Calculated properties

At the PBEsol level, Mg2Ti2Ir2InAl (space group P-4m2) (-0.5% biaxial strain in the (001) plane) shows a volume of 15.5 Å³/atom.

At the MS0 level, Mo2GaC MAX phase (space group P63/mmc) shows a volume of 13.1 Å³/atom.